DFT results

crystal	symmetry	system	method	remark	formation energy [eV per atom]	experimental value
Al2RuFeO6	R3	-	GGA-PBEsol	doubtful	-2.0	-
SnGe3Si2N8	Pm	-	TPSS	doubtful: it includes the strain energy of another functional's geometry	-0.3	-
La4BiSb3	Pm-3m	-	SevenNet-0 (machine-learned potential)	-	-1.2	-
CaCdGe	P-62m	-	r²SCAN	-	-0.6	-
YSc2InN4	Cm	-	PET-MAD-S 1.6 (machine-learned potential)	-	-1.6	-
W2Mo2S7Se	Pm	-	r²SCAN+rVV10	doubtful: it includes the strain energy of another functional's geometry	-1.0	-
Cu2PbSnSe5	P3m1	-	MACE-MPA-0 (machine-learned potential)	doubtful: it includes the strain energy of another functional's geometry	-0.2	-
LiTaO3	Pnma	-	RPBE	doubtful: it includes the strain energy of another functional's geometry	-2.4	LiTaO3 (hexagonal, R3c): formation enthalpy = -1419.2 kJ/mol (298 K)
RbAu3O2	P-3m1	-	DFT-LDA	doubtful: it includes the strain energy of another functional's geometry	-0.3	-
Y3Sc2AlN6	Cm	-	SevenNet-0 (machine-learned potential)	-	-1.6	-
wurtzite SiGe	P63mc	-	GGA-PBE	-	0.1	-
GeBiSbSe4	R3m	-	revPBE+D3(BJ)	doubtful: it includes the strain energy of another functional's geometry	-0.1	-
InAl5As2Sb4	P3m1	-	r²SCAN	-	-0.3	-
wurtzite indium(III) antimonide	-	-	GGA-PBE	-	-0.1	InSb (F-43m): formation enthalpy = -30.5 kJ/mol, or -0.158 eV/atom (298.15 K)
Cs2TlNiF6	Fm-3m	-	PBE+U	-	-2.5	-
Ga3AlPSb3	Cm	-	GGA-PBE	-	-0.2	-
BaCaHf2O6	I-42m	-	SevenNet-0 (machine-learned potential)	-	-3.4	-
In2GaAlN4	P3m1	P3m1 ordering, 30% unlike pairs	PET-OMat-S (machine-learned potential)	-	-0.4	-
Mg2Sn2S3Se	Pm	-	DFT-LDA	doubtful: it includes the strain energy of another functional's geometry	-0.9	-
NaSr2SiCl	P4mm	-	DFT-LDA	doubtful: it includes the strain energy of another functional's geometry	-0.8	-
SnMoS4	P-6m2	-	PBE+D3(BJ)	-	-0.5	-
IrCo3GeSi3	Pm	-	GGA-PBE	doubtful: it includes the strain energy of another functional's geometry	-0.4	-
NiAgIn	P3m1	-	GGA-PBEsol	-	0.0	-
Nb2W2S3Se5	P3m1	-	PBE+D3(BJ)	-	-0.8	-
KAg2Cl3	Immm	-	SevenNet-l3i5 (machine-learned potential)	-	-1.0	-
Ge2HfZrO6	P4/mmm	-	GGA-PBEsol	-	-2.2	-
sulvanite-type copper niobium sulfide	P-43m	-	GGA-PBE	-	-0.6	-
La5YO9	R3	-	SevenNet-0 (machine-learned potential)	-	-3.5	-
Pb3Si	P3m1	-	LAK	doubtful: it includes the strain energy of another functional's geometry	0.4	-
ScNb2AsS4	P-3m1	-	GGA-PBEsol	doubtful: it includes the strain energy of another functional's geometry	-0.9	-
MgCdGe2O6	R3	-	GGA-PBE	-	-1.8	-
Y2Mn6Fe11	R-3m	-	GGA-PBE	-	0.1	-